Simulation summary

With PET-OMat-S (machine-learned potential), we obtain for tetragonal HfGe₅N₈ in #82 a min. optical phonon freq. at Γ (imag. as negative) of 56.85 cm⁻¹. With PET-OMat-S (machine-learned potential), we obtain for Ti2CrN3 in P-3m1 a min. optical phonon freq. at Γ (imag. as negative) of 133.0 cm⁻¹. Calculations on cubic Al₂PAs in #198 with PBE yield a min. optical phonon freq. at Γ (imag. as negative) of 92.75 cm⁻¹ and a refractive index difference ne − no of 0.000. With PBEsol, we obtain for orthorhombic BaCdSi₂ in #38 a min. optical phonon freq. at Γ (imag. as negative) of 63.24 cm⁻¹. With PBEsol, we obtain for trigonal Ti₂Si₃C₅ in #156 (at 5 GPa) a min. optical phonon freq. at Γ (imag. as negative) of 82.07 cm⁻¹. With PET-MAD-S 1.6 (machine-learned potential), we obtain for rhombohedral BaCdF₂Cl₂ in #166 a min. optical phonon freq. at Γ (imag. as negative) of -61.97 cm⁻¹. Calculations on monoclinic LuYTa₂O₈ in #3 with SevenNet-l3i5 (machine-learned potential) yield a min. optical phonon freq. at Γ (imag. as negative) of 69.91 cm⁻¹. With PET-OMat-S (machine-learned potential), we obtain for trigonal SrMg₂CdH₈ in #164 a min. optical phonon freq. at Γ (imag. as negative) of -558.4 cm⁻¹. With LDA, we obtain for rhombohedral CsAsF₆ in #148 a min. optical phonon freq. at Γ (imag. as negative) of 86.31 cm⁻¹, a mean clamped-ion dielectric constant of 2.243, an isotropically averaged refractive index n(λ → ∞) of 1.498 and a refractive index difference ne − no of 0.010. Calculations on tetragonal Ba₂ZrSnO₆ in #123 (-1.2% (110) biaxial strain) with PBEsol yield a min. optical phonon freq. at Γ (imag. as negative) of 87.05 cm⁻¹, a mean clamped-ion dielectric constant of 4.683 and an isotropically averaged refractive index n(λ → ∞) of 2.164. With LDA, we obtain for BiIn3O6 in R3 a min. optical phonon freq. at Γ (imag. as negative) of 113.5 cm⁻¹. With PBE+D3(BJ), we obtain for hexagonal MgI₂ in #186 a min. optical phonon freq. at Γ (imag. as negative) of 18.35 cm⁻¹, a mean clamped-ion dielectric constant of 4.347, an isotropically averaged refractive index n(λ → ∞) of 2.085 and a refractive index difference ne − no of -0.118. With r²SCAN, we obtain for monoclinic MgScGaSnN₄ in #6 a min. optical phonon freq. at Γ (imag. as negative) of 105.9 cm⁻¹. With PET-OMat-S (machine-learned potential), we obtain for cubic CdAu₂Sn in #216 a min. optical phonon freq. at Γ (imag. as negative) of 48.13 cm⁻¹. Calculations on ZrTi3MoN5 in R3m with PET-OMat-S (machine-learned potential) yield a min. optical phonon freq. at Γ (imag. as negative) of 109.1 cm⁻¹. With MACE-MPA-0 (machine-learned potential), we obtain for NiAgPt2 in P4/mmm a min. optical phonon freq. at Γ (imag. as negative) of 100.4 cm⁻¹. With PBEsol, we obtain for TiGeO4 in Cmmm a min. optical phonon freq. at Γ (imag. as negative) of 110.7 cm⁻¹. With LDA, we obtain for InScO3 in P63/mmc a min. optical phonon freq. at Γ (imag. as negative) of 69.41 cm⁻¹. With PBEsol, we obtain for cubic Cs₂RbBiF₆ in #225 (remark: doubtful) a min. optical phonon freq. at Γ (imag. as negative) of -87.53 cm⁻¹. With PET-OMat-S (machine-learned potential), we obtain for tetragonal Ag₆InSn in #123 a min. optical phonon freq. at Γ (imag. as negative) of 57.27 cm⁻¹. Calculations on L12 Pt₃Sn (-1.5% (110) biaxial strain) with PET-OMAD-S (machine-learned potential) yield a min. optical phonon freq. at Γ (imag. as negative) of 81.88 cm⁻¹. With PET-OMAD-S (machine-learned potential), we obtain for cubic CsW₂S₆ in #227 a min. optical phonon freq. at Γ (imag. as negative) of -155.9 cm⁻¹. Calculations on ZrTi3O8 in P2/m with r²SCAN yield a min. optical phonon freq. at Γ (imag. as negative) of -117.9 cm⁻¹, a mean clamped-ion dielectric constant of 6.387 and an isotropically averaged refractive index n(λ → ∞) of 2.527. Calculations on orthorhombic Ti₃TaSi₂Ge₂ in #47 with PET-OMAD-S (machine-learned potential) yield a min. optical phonon freq. at Γ (imag. as negative) of -40.60 cm⁻¹.